Computed values

r2SCAN+rVV10 gives tricarbonyl(trimethylenemethane)ruthenium adsorbed on a full inhibitor layer of hexafluoroacetylacetone (enol) (bound by Hhfac + NH2* → C5HO2F6* + NH3; 1.7 per nm²) on amorphous Si3N4 with 4.3 NH2 and 4.3 NH per nm² (1.16 nm² cell) (remark: one patch of a glass that a learned potential made; the slab has a lower form) a closest H···F contact, H of the molecule to F of an inhibitor of 2.48 Å, a z-position of the precursor Ru relative to the top heavy atom of the undisturbed layer of 1.4 Å and a Bader net charge of the adsorbate of 0.02 e.